DFT results

calcium zirconium hexafluoride (CaZrF<sub>6</sub>) (space group Cmme, no. 67)
functional: DFT-r2SCAN
lowest Γ-point phonon frequency excluding acoustic modes (imaginary reported as negative): -37.16 1/cm
direction-averaged optical dielectric constant: 2.421
mean long-wavelength refractive index: 1.556

ZnWO4 (space group P2/c)
functional: DFT-HSE06
lowest Γ-point phonon frequency excluding acoustic modes (imaginary reported as negative): 84.55 1/cm

Hg<sub>3</sub>SSe<sub>2</sub> (space group P3m1, no. 156), at 4 GPa
functional: Stillinger-Weber (force field)
lowest Γ-point phonon frequency excluding acoustic modes (imaginary reported as negative): 22.92 1/cm

W2RuNi (space group Pmm2), +1% uniaxial strain along [001]
functional: DFT-r2SCAN
lowest Γ-point phonon frequency excluding acoustic modes (imaginary reported as negative): 74.46 1/cm